DFT results

O4 Ti1 V1 (No. 44) by PET-OMat-S (machine-learned potential) -> V/N 12 Å³ per atom
NaZnHBr2 (Pmmm) by HSE06@PBE -> calculated lowest direct band-gap energy E_dir 3.506 eV
Al2 C1 S1 (No. 160), under uniaxial strain of +2% in the [11-20] direction, other dimensions fixed by PET-OMAD-S (machine-learned potential) (remark: without LO-TO splitting) -> highest optical phonon frequency at Γ 717 cm-1
Ge1 S3 Se1 Sn1 (No. 1), +3% (001) biaxial strain by rSCAN -> electron effective mass m* 0.40 m0
Eu3Pt4In4 (I-43m) by PBEsol -> ρ 10.60 g/cm3, nearest-neighbor distance averaged over all atoms 2.748 Å, length of lattice vector a 8.098 Å, mean bond length between the Pt site and its 7 nearest neighbours 2.740 Å
ordered Sn0.5Si0.5O2 (No. 3), +1.2% (100) biaxial strain by vdW-DF-cx -> electron effective mass m* 0.48 m0
As1 Lu2 O8 P1 (No. 119) by SevenNet-0+D3(BJ) (machine-learned potential) -> polycrystalline shear modulus in the Voigt-Reuss-Hill approximation 63.09 GPa, modulus of elasticity (Hill average) 166.1 GPa, elastic stiffness constant C11 268.2 GPa, elastic stiffness constant C12 51.35 GPa, elastic stiffness constant C13 101.2 GPa, elastic stiffness constant C33 341.0 GPa
Co1 Fe1 Pt2 (No. 123) by PBEsol -> net spin moment 1.4 μ_B/atom
hafnium germanate (HfGeO4) (No. 113) by r²SCAN -> E_form -2.8 eV/atom
Ge1 Mg2 O4 Sn1 (No. 8) by rev-vdW-DF2 -> E_form -1.9 eV/atom
half-Heusler TiCoAs, pressure: 2.5 GPa by PET-OMat-S (machine-learned potential) -> lowest optical phonon frequency at Γ (imaginary shown as negative) 251.3 cm-1
HgZnSe2 (R3m), +0.8% biaxial strain in the (11-20) plane by LDA -> elastic strain energy 0.885 meV/atom, mean in-plane normal stress in the tension-positive convention 0.783 GPa